DFT results

With r2SCAN+rVV10, we obtain for rhombohedral ZrOSe in R-3m, no. 166 a theoretical minimum direct energy gap of 1.74 eV.
Calculations on Li in an interstitial position (Li_{i}) in orthorhombic NdAlO3 in Imma, no. 74 with r2SCAN, against HSE06's band edges (remark: 4f levels left out) yield a donor ionization energy ΔED from the conduction band edge of 0.27 eV and a deepest defect transition level, from the nearer of the VBM and CBM of 0.27 eV.
Calculations on monoclinic In5O5(OH)Cl4 in P2_1/m, no. 11 with r2SCAN+rVV10 yield a mean atomic volume of 17 Å3/atom.
With DFT (r2SCAN), we obtain for the (10-12) surface of CuSe in P63mc a γ_surf of 0.4 J m-2.
With DFT (r2SCAN), we obtain for orthorhombic Pd3B in Cmcm, no. 63 an E_f of -0.2 eV/atom.
Calculations on orthorhombic Rb3Mg3CH3Br8 in Ama2, no. 40 with hybrid DFT (HSE06) yield a theoretical minimum direct energy gap of 4.94 eV and a theoretical band gap with SOC of 4.91 eV.
Calculations on hexagonal Zr2CO(0001) surface in P6_3mc, no. 186 with DFT (r2SCAN) yield a γ_surf of 1.8 J m-2.
Calculations on monoclinic Zr5N2 in C2/c, no. 15 with DFT (r2SCAN) yield a crystal density of 6.62 g/cm³, a formation energy ΔEcp relative to the most competing phases of 17 meV/atom, an E_coh per atom of 6.60 eV/atom and a DOS at the Fermi level of 0.58 per eV per atom.
With G0W0 with spin-orbit coupling, we obtain for monoclinic ZrWMoO8 in P2_1, no. 4 a theoretical electronic band gap of 3.2 eV.
Calculations on tetragonal PrSi2(110) surface in I4_1/amd, no. 141 with DFT (r2SCAN) yield a γ_surf of 0.8 J m-2.
With DFT (r2SCAN), we obtain for cubic Zr16Au17In15 in I-43m, no. 217 a net magnetization of 0.0 μB per atom.
Calculations on NaCuNb2S4 in P3m1 with hybrid DFT (HSE06) yield a theoretical minimum direct energy gap of 0.92 eV and a theoretical band gap with SOC of 0.58 eV.
Calculations on trigonal MgTe2 in P-3m1, no. 164 with rev-vdW-DF2 yield a net magnetization of 0.0 μB per atom.
With G₀W₀@r2SCAN, we obtain for monoclinic Ba2SrBeO4 in P2_1/m, no. 11 a theoretical G₀W₀ quasiparticle band gap of 4.23 eV.
Calculations on tetragonal VWMn2Fe2AlSi in P-4m2, no. 115 with DFT (r2SCAN) yield a crystal density of 9.15 g/cm³, a formation energy ΔEcp relative to the most competing phases of 84 meV/atom and an E_coh per atom of 4.80 eV/atom.
With DFT (r2SCAN), we obtain for monoclinic Zn2InAlAs2S2(111) surface in P2_1, no. 4 a γ_surf of 0.6 J m-2.